Computed values

| compound | space group | system | method | remark | result |
|---|---|---|---|---|---|
| BaS2 | Immm, no. 71 | - | PBEsol+D3(BJ) | - | theoretical min. direct gap 1.276 eV |
| CaInGaTe4 | I-4 | - | PBEsol | - | hole eff. mass (directional harmonic avg.) 0.493 m_0; Hill shear modulus 10.62 GPa; VRH-averaged elastic modulus E 27.69 GPa; elastic constant C11 55.60 GPa; elastic constant C12 16.17 GPa |
| LiLuC2O6 | R-3 | +0.8% uniaxial strain along [0001] | PBEsol | - | theoretical min. direct gap 4.960 eV |
| ZrTa3C4 | Pm-3m | - | HSE06 | - | density of states within about 0.2 eV of the Fermi energy 0.267 states/eV per atom |
| PtAg3 | Pm-3m | +3% uniaxial strain along [111], other dimensions held | LDA | - | density of states within about 0.2 eV of the Fermi energy 0.318 states/eV per atom; average electron speed at the Fermi level 8.714 10⁵ m/s |
| ferroelectric orthorhombic HfO2 | - | ε_biax = -2% in the (001) plane | PET-OMAD-S (machine-learned potential) | - | E_strain 13.54 meV atom⁻¹; avg. in-plane stress (+ = tension) -10.24 GPa |
| Bi2SnZnK2 | P3m1, no. 156 | - | PET-MAD-S 1.6 (machine-learned potential) | doubtful: the cell is unstable against strain in DFT | Hill shear modulus 6.42 GPa; VRH-averaged elastic modulus E 17.33 GPa; elastic constant C11 42.42 GPa; elastic constant C12 13.12 GPa; elastic constant C13 8.78 GPa; elastic constant C33 29.90 GPa |
| In7N3As3Sb | Imm2, no. 44 | - | PBEsol | - | average volume per atom 22.7 Å³/atom |